{"compound": "CrLiCsO₄", "space_group": "F-43m", "system": "(111)-plane biaxial strain: +1.5%", "method": "DFT (PBE)", "energy relative to the unstrained cell [meV/atom]": 1.789, "mean in-plane stress, positive in tension [GPa]": 0.928}
{"compound": "GaB₅N₅P", "space_group": "P3m1", "system": "(0001)-plane biaxial strain: +1.2%", "method": "DFT (PBE)", "volume [Å³/atom]": 8.0}
{"compound": "hcp Y", "space_group": "P6₃/mmc", "method": "DFT (PBE)", "lowest optical phonon at the zone centre (negative if imaginary) [cm⁻¹]": 89.13}
{"compound": "Ba2ZnMoO6", "space_group": "Fm-3m", "method": "HSE06@PBE", "calculated smallest direct gap [eV]": 4.181}
{"compound": "Al₂NP", "space_group": "R3m", "method": "DFT (PBEsol)", "volume [Å³/atom]": 15.0}
{"compound": "Na₂H₈AsPO₁₀", "space_group": "Pm", "system": "at 3 GPa", "method": "HSE06@PBE", "calculated smallest direct gap [eV]": 6.646}
{"compound": "AlLa₃Ge", "space_group": "Pm-3m", "method": "DFT (PBEsol)", "volume [Å³/atom]": 36.0}
{"compound": "SnCuAg₂", "space_group": "P3m1", "system": "at 8 GPa", "method": "r2SCAN meta-GGA", "density of states within about 0.4 eV of the Fermi level [states/eV per atom]": 0.322}
{"compound": "BiRuO3", "space_group": "R3c", "system": "-1.2% biaxial strain in the (0001) plane", "method": "DFT (PBE)", "volume [Å³/atom]": 12.3}
{"compound": "ordered In₀.₅Al₀.₅Sb", "space_group": "R3m", "method": "RPBE+D3", "energy of formation [eV/atom]": -0.13}
{"compound": "LiC", "space_group": "Immm", "system": "(001)-plane biaxial strain: +1.2%", "method": "PW91", "calculated smallest direct gap [eV]": 3.605}
{"compound": "Ba2TiPbO6", "space_group": "P4/mmm", "system": "at 15 GPa", "method": "r2SCAN meta-GGA", "volume [Å³/atom]": 13.1}